| Formula | Space group | System | Theory | Remark | Result |
|---|---|---|---|---|---|
| Si2H6 adsorbed on Ni-precovered (15.6 nm⁻²) Si-terminated NiSi2(111) | - | cell cross-section 1.15 nm^2 | rev-vdW-DF2 | this method missed its lab check on clean surfaces; the surface itself rearranges; an adsorbate has partly split; it binds differently on the clean surface | change in adsorption energy relative to the clean surface (positive = weaker binding) -2.35 eV |
| tetragonal P42/nmc Hf0.5Zr0.5O2 with Mg substituting 6.25% of the cation sites and charge-compensating vacancies on 3.12% of the O sites | - | epitaxially strained to the (111) plane of the polar phase at -2% biaxial strain, in its own lowest-energy orientation, single Hf15Zr15Mg2O62 SQS | r²SCAN | the same calculation in r2SCAN+rVV10 missed its lab check; the tetragonal cell is distorted, and is tetragonal only on average | tr(ε^S)/3 (static, relative) 30.9; static permittivity normal to the film at fixed strain, with its fourfold axis at about 55° to the film's normal 29.1; smallest principal static relative permittivity, strain-clamped 20.1; second-largest principal static permittivity at constant strain 31.0; highest principal component of the static clamped-strain permittivity 41.6 |
| a single Mo adatom at an A step (with a square microfacet) of fcc Co(111) | - | - | transition-state theory on r2SCAN+rVV10 with RPBE's prefactor | this method missed its lab check on barriers; the adatom is metastable, as it's lower once it enters or rearranges the surface; functionals disagree on its spin | rate constant k(25 °C) per path for descent of the step by hopping 120 s⁻¹; rate constant k(100 °C) per path for descent of the step by hopping 16000 s⁻¹; rate constant k(250 °C) per path for descent of the step by hopping 4.3e+06 s⁻¹; rate constant k(400 °C) per path for descent of the step by hopping 9.6e+07 s⁻¹ |
| clean strained Si(001)-(2×1), ε_∥ = +3.0% | - | reaction In (adatom) + Si (top layer) → In (top layer) + Si (adatom) (an adatom's exchange into the top layer), periodic surface cell, 2.51 nm² | RPBE//r2SCAN+rVV10 | not checked against measurements; a bare dimer is flat rather than buckled in some state; its electronic state is in doubt; on this stretched face a flat dimer may be lower | reaction energy 0.96 eV; ΔE to the best-site product found 0.82 eV |
| Al-terminated NiAl(100) with one Ni atom 4.3 Å below the surface replaced by In | - | - | RPBE on rescaled rev-vdW-DF2 geometries | the same calculation in rev-vdW-DF2 missed its lab check on pure metals; the clean slab may be magnetic | formation energy of substitutional In on the Ni site relative to InH3(g) − 3/2 H2(g) and ferromagnetic Ni(s) 1.40 eV |
| dissociation of adsorbed O2 into 2 adsorbed O on Rh(211) precovered with 1.7 hexafluoroacetylacetonate per nm² | - | 1.78 nm² cell, hfac: hexafluoroacetylacetonate | rev-vdW-DF2 | this method missed its lab check on clean surfaces' barriers; the layer has a lower arrangement that the search missed; the search may have missed a lower arrangement of the layer | activation energy (E_a) relative to the adsorbed reactant state 0.23 eV; activation energy of the reverse reaction from the separately adsorbed products 2.81 eV |
| Si(110) with adsorbed H covering the rest of the surface | - | band of the Ge-H stretch of GeH3 bonded to Ge (mixed with the Si-H stretch of SiH bonded to three Si; 2 modes per cell) at the reacting site after the step Ge2H6(g) → GeH3* + GeH3* (at two bonded surface atoms (bare Ge and bare Ge)), supercell cross-section 1.3 nm² | GGA-PBEsol | not checked against measurements; the product may have lower forms | infrared intensity per cell for polarization perpendicular to the surface 6.3 km/mol |
| monoclinic HfO2 | P21/c | C on O's site next to Zr on Hf's site, charge +3, spin 1/2, on the O site with 3 Hf at a mean 2.08 Å, about C1 symmetry, nucleus: Hf with 7 O at 2.07 to 2.20 Å, 2.91 Å from the atom with the most spin | HSE | the isotropic part lacks core polarization | ¹⁷⁷Hf Fermi contact hyperfine interaction 14.9 MHz; dipolar ¹⁷⁷Hf hyperfine coupling constant T (A∥ = a_iso + 2T) 1.74 MHz |